- AgCN in R3m: r2SCAN and r2SCAN+rVV10 static ε_r 6.1 [expt.: static permittivity 5.6 (293 K, at 10 kHz)]
- tetragonal gadolinium niobate: r2SCAN and HSE06 static ε_r 17.9
- monoclinic caesium lithium sulphate: DFT-r2SCAN static ε_r 6.5
- MnTi2GeO6 in R3, no. 146: r2SCAN+U and HSE06 static ε_r 32.9
- ScInSe2 in R-3m, no. 166: r2SCAN and r2SCAN+rVV10 static ε_r 40.7
- Rb4In2S5 in P-1: r2SCAN and r2SCAN+rVV10 static ε_r 10.7
- CaMn4O6 in P21, no. 4: r2SCAN+U and HSE06 static ε_r 18.1
- germanium ditelluride in I-42d, no. 122: r2SCAN and r2SCAN+rVV10 static ε_r 14.9
- ordered BaTe0.8Se0.2 in Immm, no. 71: r2SCAN and r2SCAN+rVV10 static ε_r 11.8
- BaCaNiF6 in P-31c: r2SCAN+U and HSE06 static ε_r 9.8
- Cu2MoO5 in C2/m, no. 12: r2SCAN and HSE06 static ε_r 8.7
- Cu4FeGe2S7 in C2: r2SCAN and PBEsol+U static ε_r 13.2